First-principles data

MnIn(BF4)F2 (space group C2) by r2SCAN+U → E above hull 120 meV per atom, ρ_calc 3.06 g/cc